First-principles data

r2SCAN predicts that IrCa₄O₆ in R-3c, #167 has an intensity reflection coefficient at 450 nm of 15 %, an intensity reflection coefficient at 550 nm of 18 %, an intensity reflection coefficient at 633 nm of 15 % and an intensity reflection coefficient at 650 nm of 15 %. r2SCAN predicts that Zn₄AuRh₃ in Pmmm, #47 has an intensity reflection coefficient at 450 nm of 53 %, an intensity reflection coefficient at 550 nm of 56 %, an intensity reflection coefficient at 633 nm of 56 % and an intensity reflection coefficient at 650 nm of 57 %. r2SCAN gives SrPd4As3 in P4/mmm an intensity reflection coefficient at 450 nm of 38 %, an intensity reflection coefficient at 550 nm of 52 %, an intensity reflection coefficient at 633 nm of 50 % and an intensity reflection coefficient at 650 nm of 49 %. r2SCAN gives Ga₂Au₂Cu₅ in P-1, #2 an intensity reflection coefficient at 450 nm of 61 %, an intensity reflection coefficient at 550 nm of 68 %, an intensity reflection coefficient at 633 nm of 70 % and an intensity reflection coefficient at 650 nm of 71 %. r2SCAN predicts that PtMgGe in F-43m, #216 has an intensity reflection coefficient at 450 nm of 38 %, an intensity reflection coefficient at 550 nm of 79 %, an intensity reflection coefficient at 633 nm of 83 % and an intensity reflection coefficient at 650 nm of 84 %. r2SCAN predicts that Ga₆Cu₆Zr in Immm, #71 has an intensity reflection coefficient at 450 nm of 56 %, an intensity reflection coefficient at 550 nm of 54 %, an intensity reflection coefficient at 633 nm of 56 % and an intensity reflection coefficient at 650 nm of 57 %. r2SCAN predicts that AlGaMn₂ in Pmmm, #47 has an intensity reflection coefficient at 450 nm of 45 %, an intensity reflection coefficient at 550 nm of 47 %, an intensity reflection coefficient at 633 nm of 50 % and an intensity reflection coefficient at 650 nm of 51 %. r2SCAN gives YNb2Ga4 in I4/mmm an intensity reflection coefficient at 450 nm of 47 %, an intensity reflection coefficient at 550 nm of 48 %, an intensity reflection coefficient at 633 nm of 46 % and an intensity reflection coefficient at 650 nm of 46 %. r2SCAN gives Al₂Pt₂Co₂MnTi in P-4m2, #115 an intensity reflection coefficient at 450 nm of 54 %, an intensity reflection coefficient at 550 nm of 53 %, an intensity reflection coefficient at 633 nm of 50 % and an intensity reflection coefficient at 650 nm of 49 %. r2SCAN predicts that AgPd₃Ca₂Ge₄ in P-4m2, #115 has an intensity reflection coefficient at 450 nm of 50 %, an intensity reflection coefficient at 550 nm of 67 %, an intensity reflection coefficient at 633 nm of 73 % and an intensity reflection coefficient at 650 nm of 74 %. r²SCAN+rVV10 gives IrCoTe₄ in P2/m, #10 an intensity reflection coefficient at 450 nm of 49 %, an intensity reflection coefficient at 550 nm of 52 %, an intensity reflection coefficient at 633 nm of 50 % and an intensity reflection coefficient at 650 nm of 49 %. r2SCAN gives rammelsbergite (nickel diarsenide) in Pnnm, #58 an intensity reflection coefficient at 450 nm of 59 %, an intensity reflection coefficient at 550 nm of 59 %, an intensity reflection coefficient at 633 nm of 56 % and an intensity reflection coefficient at 650 nm of 57 %. r2SCAN gives IrAuB in Fddd an intensity reflection coefficient at 450 nm of 48 %, an intensity reflection coefficient at 550 nm of 49 %, an intensity reflection coefficient at 633 nm of 53 % and an intensity reflection coefficient at 650 nm of 52 %. r²SCAN+U predicts that ZrNi₄Cu₃O₁₂ in Im-3, #204 has an intensity reflection coefficient at 450 nm of 20 %, an intensity reflection coefficient at 550 nm of 21 %, an intensity reflection coefficient at 633 nm of 23 % and an intensity reflection coefficient at 650 nm of 24 %. r2SCAN gives Sn₃Pt₄NiCa₂ in P-4m2, #115 an intensity reflection coefficient at 450 nm of 46 %, an intensity reflection coefficient at 550 nm of 56 %, an intensity reflection coefficient at 633 nm of 59 % and an intensity reflection coefficient at 650 nm of 60 %. r2SCAN predicts that In₉Ru₂Ba in P6/mmm, #191 has an intensity reflection coefficient at 450 nm of 55 %, an intensity reflection coefficient at 550 nm of 59 %, an intensity reflection coefficient at 633 nm of 55 % and an intensity reflection coefficient at 650 nm of 55 %. r2SCAN gives VFe2 in I4/mmm an intensity reflection coefficient at 450 nm of 51 %, an intensity reflection coefficient at 550 nm of 51 %, an intensity reflection coefficient at 633 nm of 52 % and an intensity reflection coefficient at 650 nm of 52 %. r2SCAN gives Ga₄Pt₄Sc₃ in Immm, #71 an intensity reflection coefficient at 450 nm of 52 %, an intensity reflection coefficient at 550 nm of 54 %, an intensity reflection coefficient at 633 nm of 52 % and an intensity reflection coefficient at 650 nm of 53 %. r2SCAN gives YMg6Zn2 in P4/mmm an intensity reflection coefficient at 450 nm of 83 %, an intensity reflection coefficient at 550 nm of 77 %, an intensity reflection coefficient at 633 nm of 76 % and an intensity reflection coefficient at 650 nm of 75 %. r2SCAN gives Al₂Zn₁₀Ca in Fmmm, #69 an intensity reflection coefficient at 450 nm of 76 %, an intensity reflection coefficient at 550 nm of 76 %, an intensity reflection coefficient at 633 nm of 75 % and an intensity reflection coefficient at 650 nm of 74 %. r2SCAN gives Co₃MnZrSc in R3m, #160 an intensity reflection coefficient at 450 nm of 57 %, an intensity reflection coefficient at 550 nm of 59 %, an intensity reflection coefficient at 633 nm of 59 % and an intensity reflection coefficient at 650 nm of 59 %. r2SCAN predicts that NbTiSi₂As₂ in P4mm, #99 has an intensity reflection coefficient at 450 nm of 54 %, an intensity reflection coefficient at 550 nm of 50 %, an intensity reflection coefficient at 633 nm of 48 % and an intensity reflection coefficient at 650 nm of 48 %. r2SCAN gives Ir₅RuV₂ in Amm2, #38 an intensity reflection coefficient at 450 nm of 71 %, an intensity reflection coefficient at 550 nm of 66 %, an intensity reflection coefficient at 633 nm of 64 % and an intensity reflection coefficient at 650 nm of 63 %. r2SCAN gives AlPdBa in Pbcm, #57 an intensity reflection coefficient at 450 nm of 49 %, an intensity reflection coefficient at 550 nm of 59 %, an intensity reflection coefficient at 633 nm of 60 % and an intensity reflection coefficient at 650 nm of 60 %. r2SCAN gives ZrRhIrZn in F-43m an intensity reflection coefficient at 450 nm of 38 %, an intensity reflection coefficient at 550 nm of 50 %, an intensity reflection coefficient at 633 nm of 52 % and an intensity reflection coefficient at 650 nm of 56 %. r2SCAN gives Ga₈ZnSc₂ in P4/mmm, #123 an intensity reflection coefficient at 450 nm of 70 %, an intensity reflection coefficient at 550 nm of 70 %, an intensity reflection coefficient at 633 nm of 70 % and an intensity reflection coefficient at 650 nm of 70 %. r2SCAN predicts that AuAg₄Pd₅ in P4/mmm, #123 has an intensity reflection coefficient at 450 nm of 49 %, an intensity reflection coefficient at 550 nm of 55 %, an intensity reflection coefficient at 633 nm of 59 % and an intensity reflection coefficient at 650 nm of 60 %. r2SCAN predicts that Pt₆Mg₅Y in P2/m, #10 has an intensity reflection coefficient at 450 nm of 56 %, an intensity reflection coefficient at 550 nm of 63 %, an intensity reflection coefficient at 633 nm of 64 % and an intensity reflection coefficient at 650 nm of 64 %. r2SCAN predicts that AlPtDy in Pnma, #62 has an intensity reflection coefficient at 450 nm of 50 %, an intensity reflection coefficient at 550 nm of 49 %, an intensity reflection coefficient at 633 nm of 57 % and an intensity reflection coefficient at 650 nm of 57 %. r2SCAN predicts that Bi₃Pd₁₂Zr in P4/mmm, #123 has an intensity reflection coefficient at 450 nm of 59 %, an intensity reflection coefficient at 550 nm of 63 %, an intensity reflection coefficient at 633 nm of 62 % and an intensity reflection coefficient at 650 nm of 62 %. r2SCAN predicts that Ga₆Au₃Y₂ in P-62m, #189 has an intensity reflection coefficient at 450 nm of 60 %, an intensity reflection coefficient at 550 nm of 50 %, an intensity reflection coefficient at 633 nm of 52 % and an intensity reflection coefficient at 650 nm of 52 %. r²SCAN+U+rVV10 predicts that MnLiK₂Cl₆ in P-3m1, #164 has an intensity reflection coefficient at 450 nm of 7 %, an intensity reflection coefficient at 550 nm of 5 %, an intensity reflection coefficient at 633 nm of 3 % and an intensity reflection coefficient at 650 nm of 3 %.